{"compound": "H2SO4-assisted hydrolysis of the Si–N bond in the silicon nitride cluster model SiF3-N(SiH3)2 in aqueous solution", "system": "3 further explicit waters, etchant at 1 mol/L, its parts already together, associative path", "method": "r²SCAN-D4/SMD//B3LYP-D4", "remark": "this method missed its lab check; ωB97M-V's Si-N barriers are far below those from measured etch rates", "ΔG‡ at 25 °C (maximum rise in G from the reactants or any prior minimum) [kJ mol⁻¹]": 45.1, "log10 of the reaction rate per bond in 1/s from the Eyring equation at 25 °C with the preassociated etchant complex at 1 M": 4.9}
{"compound": "bare Mo(110)", "system": "surface Mo atom (bonded to 10 Mo, and to O of the adsorbate; 0.1 Å above the adsorbate-free surface's top heavy atom; one of 2 alike) beside reacted MoOCl4 (split into ClMoO (on Mo) and 3 × Cl (on Mo)), coverage 0.89 per nm²", "method": "r²SCAN on r²SCAN+rVV10 geometries", "remark": "other products may be lower", "ground-state partial charge on Mo from Bader analysis [e]": 0.30, "net Bader charge of the core-ionized molybdenum atom, core-hole charge included [e]": -0.15, "CLS_max − CLS_min for Mo 3d5/2 over like atoms (initial state) [eV]": 0.09}
{"compound": "otherwise H-passivated Ge(001)-2×1 surface", "system": "reaction PH3(g) → PH2* + H* (dissociative adsorption) at the two atoms of one dimer (bare Ge and bare Ge), 2.56 nm² cell", "method": "HSE06-D3(BJ)//r²SCAN+rVV10 with a ωB97M-V cluster correction", "remark": "not checked against measurements", "E_ads before reaction (negative = bound) [eV]": -0.98, "reaction energy relative to the separated reactants [eV]": -1.79}
{"compound": "zinc blende SiGe", "space_group": "F-43m", "system": "V_Si–F_i complex, an ordered alloy, net spin 0 μB at charge +1 and 1 μB at charge 0", "method": "HISS", "remark": "the same atoms are lower as another defect", "mass-weighted atomic displacement between the relaxed +1 and 0 charge states [amu^½ Å]": 4.51, "largest atomic displacement between the +1 and 0 charge states [Å]": 0.60}
{"compound": "gallium- and scandium-doped Pca2_1 ZrO2 with the two dopants on 3.12% and 3.12% of the cation sites respectively and 1.56% of the O sites vacant for charge compensation", "system": "stress-free, one quasi-random Zr30GaScO63 cell, uniform polarization reversal with oxygen crossing the cation planes, through Pbcm", "method": "HSE06 on r²SCAN+rVV10 geometries", "remark": "not checked against measurements", "barrier height for polarization switching [meV per formula unit]": 151.1}
{"compound": "HfO2/SiO2 on Si(001) (model 2)", "system": "model's 2 Si atoms bonded to three Si and one O in the Si in a stack", "method": "PBEsol on HSE06 geometries", "remark": "atoms' shifts narrowly missed their lab check; one small model of the interface; the frozen core made Si's shifts 12% too large in test molecules", "mean initial-state Si 2p binding energy shift relative to the average in the Si interior [eV]": 0.78, "lowest initial-state shift ΔE_B of the Si 2p level relative to its mean in the interior of the silicon [eV]": 0.73, "maximum initial-state Si 2p core-level shift relative to the mean line inside the Si [eV]": 0.83}
{"compound": "HF2⁻-mediated cleavage of the Si-O bond of Si(OH)3-OH in water", "system": "3 further explicit waters, etchant at 1 mol/L, associative path", "method": "ωB97M-V/C-PCM//B3LYP-D4", "remark": "this method missed its lab check", "G_rel of the product complex (25 °C, reference: infinitely separated reactants) [kJ mol⁻¹]": -4.3}
{"compound": "amorphous indium gallium zinc oxide with an atomic ratio of In:Ga:Zn = 4:1:1", "system": "In atom (bonded to 6 O; 3.96 Å from the defect) at an O vacancy holding one H (charge +1; as H on metal; the missing O was bonded to 2 In and 2 Ga; nearest metals Ga at 1.8 Å, Ga at 2.0 Å, In at 2.3 Å, In at 2.4 Å and Ga at 3.4 Å)", "method": "LAK on r²SCAN geometries", "remark": "such values missed their lab check, which had only other elements; a learned potential made the glass", "¹¹⁵In quadrupole coupling C_Q (eQV_zz/h) [MHz]": 206}
{"compound": "SiO2 on the polar faces of 4H-SiC (model 3)", "system": "C dangling bond (backed by three Si) (charge -1; 0.7 Å into the 4H-SiC from the interface at the C face (000-1) of 4H-SiC; nearest its centre are C at 0.0 Å, Si at 1.8 Å and Si at 1.8 Å) in a stack", "method": "PBEsol on HSE06 geometries", "remark": "atoms' shifts narrowly missed their lab check; one small model of the interface", "defect-induced Si 2p BE shift in the initial-state approximation (one atom, 3.5 Å from the defect center) [eV]": -0.52, "defect-induced O 1s BE shift in the initial-state approximation (one atom, 3.5 Å from the defect center) [eV]": -0.60}
{"compound": "Cu vacancy on the Al/Cu-terminated (100) surface of C2/m CuAl", "system": "ideal cut, lowest-energy termination, cell with β = 125°", "method": "DFT-PBEsol", "remark": "the same calculation in r2SCAN missed its lab check on pure metals' adatoms; this ideal face wouldn't be stable in equilibrium", "migration barrier along [0-10] [eV]": 0.98}
{"compound": "glassy In2O3", "system": "In atom (bonded to 6 O at 2.07 to 2.28 Å) (the lower in coupling of 2 such), defect-free, quenched sample 2", "method": "HSE06 on r²SCAN geometries", "remark": "such values missed their lab check, which had only other elements; a learned potential made the glass", "¹¹⁵In quadrupole coupling C_Q (eQV_zz/h) [MHz]": -118}
{"compound": "wurtzite AlN(0001) film sandwiched between Si-terminated CoSi2(111) electrodes under short-circuit conditions", "system": "8 cation planes thick, fluorite-type CoSi2 strained to fit the film, abrupt single-domain model", "method": "HSE06 band edges on the r²SCAN+rVV10 line-up", "remark": "this method missed its lab check; an electrode reconstructed", "n-type Schottky barrier with polarisation pointing away from the interface [eV]": 2.06, "electron Schottky barrier height with polarization pointing toward the interface [eV]": 2.53, "hole barrier Φ_h at the interface with negative bound polarization charge [eV]": 3.63, "E_F − E_V at the interface that the polarisation points towards [eV]": 3.15}
{"compound": "CCHCHC(ads) → CCHCC(ads) + H(ads) on the Rh(211) surface", "method": "rev-vdW-DF2", "remark": "this method missed its lab check", "intrinsic activation energy of the surface step, from the adsorbed reactant [eV]": 1.16}
{"compound": "fluorinated (-111) facet of m-ZrO2 carrying 18.0 F per square nanometre", "system": "reaction Zr* + 4 F* + 2 HNMe2(g) → Zr vacancy + ZrF2(NMe2)2(g) + 2 HF(g) at a top Zr atom (originally bonded to already come out onto the surface, 6.4 Å from its site, and has 6 F), in a rebuilt form of the surface, 1.33 nm² cell", "method": "rev-vdW-DF2//r²SCAN+rVV10", "remark": "r2SCAN+rVV10 missed its lab check on which materials etch; the surface has many rebuilt forms, and lower ones may exist; the surface is metastable, as it has a lower form", "overall reaction energy per atom removed [eV]": 4.23}
{"compound": "the gas-phase dissociation AlMe2(NH2)⁻ → AlMe2 + NH2⁻", "method": "ωB97M-V//ωB97X-D3(BJ)", "remark": "not checked against measurements; more diffuse functions might bind the anion more; the ion is at best metastable", "D(0 K) [eV]": 3.69}
{"compound": "Na–Br pair (neutral atoms, isolated)", "system": "lowest electronic state found, positive if the Br end is positive", "method": "scalar-relativistic r²SCAN", "dipole at 1.1 Å internuclear separation [D]": -1.28, "dipole at 1.2 Å internuclear separation [D]": -2.11, "dipole at 1.3 Å internuclear separation [D]": -3.17, "dipole at 1.4 Å internuclear separation [D]": -4.28, "dipole at 1.5 Å internuclear separation [D]": -5.20, "dipole at 1.6 Å internuclear separation [D]": -5.82}